| formula | space group | case | theory | theoretical energy gap [eV] |
|---|---|---|---|---|
| AuAlTi2O6 | Pmm2, orthorhombic | at a pressure of 5 GPa | GGA-PBEsol | 1.0 |